First-principles data

r²SCAN on HSE06 geometries run on α-Al2O3 [R-3c, no. 167], O self-interstitial (O(i)), charge -1, spin 1/2, about C2 symmetry, nucleus: Al with 6 O at 1.84 to 2.06 Å, 1.84 Å from the atom with the most spin, mean of 2 alike (remark: this charge is never the stable one) finished: quadrupole coupling eQVzz/h of ²⁷Al = -7.90 MHz, net spin on the atom (in its Voronoi cell) = -0.005 electrons
r²SCAN on HSE06 geometries run on wurtzite AlN [P63mc], interstitial N, charge +2, spin 1/2, about C1 symmetry, nucleus: Al with 4 N at 1.82 to 1.99 Å, 2.54 Å from the atom with the most spin finished: quadrupole coupling eQVzz/h of ²⁷Al = 19.9 MHz, net spin on the atom (in its Voronoi cell) = 0.022 electrons